DFT results

Ca2Ga3Ir4Ta (P-4m2, tetragonal) by r2SCAN → V_zz(Ta) 2.33 ×10²¹ V/m²
La11Pt4Ga9 (Cmmm) by r2SCAN → V_zz(Pt) 42.4 ×10²¹ V/m², (V_xx − V_yy)/V_zz at the Pt site 0.52
BaCa2IrO5 (Immm, orthorhombic) by r2SCAN → V_zz(Ir) 13.6 ×10²¹ V/m², (V_xx − V_yy)/V_zz at the Ir site 0.13, Ir quadrupolar coupling constant C_Q (absolute value) 268 MHz, position of the highest-frequency peak in the iridium NQR spectrum 135 MHz
PtRhSn (P63/mmc, hexagonal) by r2SCAN → V_zz(Pt) -11.7 ×10²¹ V/m², (V_xx − V_yy)/V_zz at the Pt site 0.00
Ga3IrY2 (Cm, monoclinic) by r2SCAN → V_zz(Ir) 8.63 ×10²¹ V/m², (V_xx − V_yy)/V_zz at the Ir site 0.48, Ir quadrupolar coupling constant C_Q (absolute value) 170 MHz, position of the highest-frequency peak in the iridium NQR spectrum 88.4 MHz
AuC2Nb4S (P-6m2, hexagonal) by r2SCAN → V_zz(Au) -32.8 ×10²¹ V/m², (V_xx − V_yy)/V_zz at the Au site 0.00, Au quadrupolar coupling constant C_Q (absolute value) 433 MHz, position of the highest-frequency peak in the gold NQR spectrum 217 MHz, V_zz(C) 0.23 ×10²¹ V/m²
Hf3Ir2Zn (P4/mmm, tetragonal) by r2SCAN → V_zz(Ir) -9.59 ×10²¹ V/m², (V_xx − V_yy)/V_zz at the Ir site 0.00, Ir quadrupolar coupling constant C_Q (absolute value) 189 MHz, position of the highest-frequency peak in the iridium NQR spectrum 94.6 MHz
Rb6InS4 (P63mc) by r2SCAN+rVV10 → V_zz(In) 1.56 ×10²¹ V/m², (V_xx − V_yy)/V_zz at the In site 0.02, In quadrupolar coupling constant C_Q (absolute value) 29.1 MHz, position of the highest-frequency peak in the indium NQR spectrum 4.85 MHz
Fe3IrSc2 (P63/mmc, hexagonal) by r2SCAN → V_zz(Ir) -19.5 ×10²¹ V/m², (V_xx − V_yy)/V_zz at the Ir site 0.00, Ir quadrupolar coupling constant C_Q (absolute value) 384 MHz, position of the highest-frequency peak in the iridium NQR spectrum 192 MHz
I6IrK2O18 (R-3, rhombohedral) by r2SCAN → V_zz(Ir) 35.0 ×10²¹ V/m², (V_xx − V_yy)/V_zz at the Ir site 0.00
CoLa8PtRh2 (P2/m, monoclinic) by r2SCAN → V_zz(Pt) 28.1 ×10²¹ V/m², (V_xx − V_yy)/V_zz at the Pt site 0.81
AuBaGdSe3 (Cmcm, orthorhombic) by r2SCAN+rVV10 → V_zz(Au) -8.43 ×10²¹ V/m², (V_xx − V_yy)/V_zz at the Au site 0.87, Au quadrupolar coupling constant C_Q (absolute value) 111 MHz, position of the highest-frequency peak in the gold NQR spectrum 62.4 MHz
GeIr2Y2 (C2/c, monoclinic) by r2SCAN → V_zz(Ir) -30.8 ×10²¹ V/m², (V_xx − V_yy)/V_zz at the Ir site 0.89, Ir quadrupolar coupling constant C_Q (absolute value) 608 MHz, position of the highest-frequency peak in the iridium NQR spectrum 342 MHz
InPdPt2 (P4/mmm, tetragonal) by r2SCAN → V_zz(Pt) -9.97 ×10²¹ V/m², (V_xx − V_yy)/V_zz at the Pt site 0.06
Au2BaO4 (I41/a, tetragonal) by r2SCAN → V_zz(Au) 12.6 ×10²¹ V/m², (V_xx − V_yy)/V_zz at the Au site 0.39
O6OsScSr2 double perovskite by r2SCAN → V_zz(Os) 0.81 ×10²¹ V/m², (V_xx − V_yy)/V_zz at the Os site 0.46, Os quadrupolar coupling constant C_Q (absolute value) 16.8 MHz, position of the highest-frequency peak in the osmium NQR spectrum 8.70 MHz
AuCl8Tl5 (I-4, tetragonal) by r2SCAN+rVV10 → V_zz(Au) 1.59 ×10²¹ V/m², (V_xx − V_yy)/V_zz at the Au site 0.00, Au quadrupolar coupling constant C_Q (absolute value) 21.0 MHz, position of the highest-frequency peak in the gold NQR spectrum 10.5 MHz
La6RhAu2C (P21/c) by r2SCAN → V_zz(Au) -14.5 ×10²¹ V/m², (V_xx − V_yy)/V_zz at the Au site 0.80, Au quadrupolar coupling constant C_Q (absolute value) 192 MHz, position of the highest-frequency peak in the gold NQR spectrum 106 MHz
Al3IrMg2 (R-3m, rhombohedral) by r2SCAN → V_zz(Ir) -6.01 ×10²¹ V/m², (V_xx − V_yy)/V_zz at the Ir site 0.00
F8Hg2InRb (P-1, triclinic) by r2SCAN → V_zz(Hg) -33.1 ×10²¹ V/m², (V_xx − V_yy)/V_zz at the Hg site 0.88
Y4Ag (I4/m) by r2SCAN → V_zz(Y) 1.83 ×10²¹ V/m², (V_xx − V_yy)/V_zz at the Y site 0.23, V_zz(Ag) 1.32 ×10²¹ V/m², (V_xx − V_yy)/V_zz at the Ag site 0.00
TbOsGa3 (Pm-3m) by r2SCAN → V_zz(Os) 2.56 ×10²¹ V/m², (V_xx − V_yy)/V_zz at the Os site 0.00, Os quadrupolar coupling constant C_Q (absolute value) 53.3 MHz, position of the highest-frequency peak in the osmium NQR spectrum 26.6 MHz
AuGa4Pt3Sr2 (P-4m2, tetragonal) by r2SCAN → V_zz(Au) 19.9 ×10²¹ V/m², (V_xx − V_yy)/V_zz at the Au site 0.00
Ir2Nb2Sr (I4/mmm, tetragonal) by r2SCAN → V_zz(Ir) -28.7 ×10²¹ V/m², (V_xx − V_yy)/V_zz at the Ir site 0.00, Ir quadrupolar coupling constant C_Q (absolute value) 567 MHz, position of the highest-frequency peak in the iridium NQR spectrum 283 MHz